formula & space group & case & method & result \\
\hline
HfIr2Zn & Fm-3m & - & rVV10 & DOS near E$_{F}$ (about ±0.2 eV) 0.145 states/eV per atom \\
Ba$_{2}$Sb & No. 225 & with the lattice vectors of Ba$_{2}$As & HSE06 hybrid DFT & DOS near E$_{F}$ (about ±0.2 eV) 0.448 states/eV per atom; mean Fermi speed 5.242 10⁵ m/s \\